DFT results

According to PET-OMAD-S (machine-learned potential), Sr$_{2}$CaMgZn$_{2}$N$_{4}$ [Amm2] (remark: doubtful: the cell and its end members may not have kept one structure) has a mixing enthalpy with respect to I4mm SrCaZnN$_{2}$ and I4mm SrMgZnN$_{2}$ of 3.261 meV/atom.